First-principles data

According to HSE06, Na3HfF7 (Cm) has a calculated minimum vertical gap between the valence and conduction bands of 8.54 eV, a mass per unit volume of 4.10 g/cm³ and an energy above the lowest-energy combination of other phases of 11 meV per atom.
At the HSE06 level, Cu₂S (C2/c, #15) shows a calculated energy gap of 0.72 eV. When Cu2S (chalcocite, orthorhombic) is measured, the band gap is 1.2 eV (direct).
At the r2SCAN level, SeO₂ (Cmce, #64) shows a calculated energy gap of 4.10 eV.
At the r2SCAN level, LiCa₂Ir₃ (R3̄m, #166) shows a V/N of 17.8 Å3/atom.
At the r²SCAN+U level, Mo₂ClF₅ (I4₁md, #109) shows a V/N of 22.4 Å3/atom.
According to r2SCAN, BaMn2SbO6 (P1) has a largest site-resolved magnetic moment of 4.19 μB, a spontaneous magnetization of 0.09 T and an energy gain of the FM state over the most stable alternative spin configuration of -12 meV per magnetic atom.
According to r²SCAN+rVV10, TlBiCdTe₃ (P6₃mc, #186) has a magnetization M of 0.00 μB/atom.
At the r2SCAN level, SbOF (Aem2, #39) shows a mass per unit volume of 4.81 g/cm³ and an E_coh per atom of 3.95 eV/atom.